tetragonal ZnTa$_{2}$O$_{6}$ [P4$_{2}$/mnm, no. 136], (110)-oriented surface, top layer 2 O, then O; r2SCAN; outward relaxation of surface O atoms relative to the slab center: 0.10 Å
tetragonal Ta$_{5}$Mn [P4/mmm, no. 123], (001)-oriented surface, top layer half a plane of Mn, then Ta; r2SCAN; outward relaxation of surface Mn atoms relative to the slab center: -0.34 Å
tetragonal BaPdF$_{4}$ [I4/mcm, no. 140], (001)-oriented surface, top layer half a plane of Pd, then 2 F; r2SCAN; outward relaxation of surface Pd atoms relative to the slab center: -1.10 Å
orthorhombic BaSrSnSe$_{4}$ [Ama2, no. 40], (110)-oriented surface, top layer Se, then Se and Se; r2SCAN+rVV10; outward relaxation of surface Se atoms relative to the slab center: -0.18 Å
Tb3WO6(BO3) [P63], (11-20) surface, ending in Tb over TbO2; r2SCAN; outward relaxation of surface Tb atoms relative to the slab center: -0.39 Å
tetragonal In$_{3}$GaSb$_{4}$ [I$\bar{4}$2m, no. 121], (101)-oriented surface, top layer half a plane of In, then Sb; r2SCAN+rVV10; outward relaxation of surface In atoms relative to the slab center: -0.86 Å
SbP2O6 [Cmcm], (100) surface, ending in half a plane of Sb over 2 O; r2SCAN; outward relaxation of surface Sb atoms relative to the slab center: -0.45 Å
cubic ScMgCo$_{4}$ [F$\bar{4}$3m, no. 216], (100)-oriented surface, top layer half a plane of Mg, then 2 Co; r2SCAN; outward relaxation of surface Mg atoms relative to the slab center: 0.06 Å
Na3GeTe3 [P21/c], (011) surface, ending in Na over Na; r2SCAN+rVV10; outward relaxation of surface Na atoms relative to the slab center: -0.39 Å
Ba2SrBN3 [P4/mmm], (101) surface, ending in half a plane of Sr over Ba; r2SCAN (remark: The ionisation energy lies outside the usual range, so it may be wrong); outward relaxation of surface Sr atoms relative to the slab center: -0.52 Å
rhombohedral Sc$_{4}$IrZnGa$_{2}$ [R$\bar{3}$m, no. 166], (10$\bar{1}$1)-oriented surface, top layer half a plane of Zn, then Sc; r2SCAN; outward relaxation of surface Zn atoms relative to the slab center: -0.12 Å
triclinic SrCo$_{2}$(PO$_{4}$)$_{2}$ [P$\bar{1}$, no. 2], (010)-oriented surface, top layer O, then Co; r2SCAN+U; outward relaxation of surface O atoms relative to the slab center: -0.10 Å
orthorhombic WFeB [Pnma, no. 62], (100)-oriented surface, top layer B, then Fe; r2SCAN; outward relaxation of surface B atoms relative to the slab center: -0.28 Å
triclinic CaGe$_{2}$O$_{5}$ [P$\bar{1}$, no. 2], (100)-oriented surface, top layer O, then Ca; r2SCAN; outward relaxation of surface O atoms relative to the slab center: -0.34 Å
tetragonal CaC$_{2}$ [I4/mmm, no. 139], (001)-oriented surface, top layer C, then Ca; r2SCAN; outward relaxation of surface C atoms relative to the slab center: -0.13 Å
BaCaGaF7 [P2/c], (111) surface, ending in 4 F over 3 F; r2SCAN; outward relaxation of surface F atoms relative to the slab center: -0.11 Å
monoclinic CaAlSiO$_{4}$F [C2/c, no. 15], (100)-oriented surface, top layer O, then O and CaAlSiF; r2SCAN; outward relaxation of surface O atoms relative to the slab center: -0.14 Å
YCo12B6 [R-3m], (10-11) surface, ending in half a plane of Y over 2 Co; r2SCAN; outward relaxation of surface Y atoms relative to the slab center: -0.38 Å
triclinic FeMo$_{3}$S$_{4}$ [P$\bar{1}$, no. 2], (001)-oriented surface, top layer Fe, then S; r2SCAN; outward relaxation of surface Fe atoms relative to the slab center: -1.55 Å
monoclinic ZrNbO$_{4}$ [C2/m, no. 12], (001)-oriented surface, top layer O, then NbO$_{2}$; r2SCAN; outward relaxation of surface O atoms relative to the slab center: 0.03 Å
tetragonal HoMn$_{2}$Ge$_{2}$ [I4/mmm, no. 139], (001)-oriented surface, top layer half a plane of Ho, then Ge and 2 Mn; r2SCAN; outward relaxation of surface Ho atoms relative to the slab center: -0.42 Å
rhombohedral Ca$_{3}$CoIrO$_{6}$ [R$\bar{3}$c, no. 167], (11$\bar{2}$0)-oriented surface, top layer 2 Ca, then 2 O; r2SCAN; outward relaxation of surface Ca atoms relative to the slab center: -0.25 Å
orthorhombic Mg$_{2}$WO$_{5}$ [Cmcm, no. 63], (100)-oriented surface, top layer Mg$_{2}$WO$_{5}$, then Mg$_{2}$WO$_{5}$; r2SCAN; outward relaxation of surface W atoms relative to the slab center: 0.01 Å
FeB [I41/amd], (101) surface, ending in Fe over B and Fe; r2SCAN; outward relaxation of surface Fe atoms relative to the slab center: -0.18 Å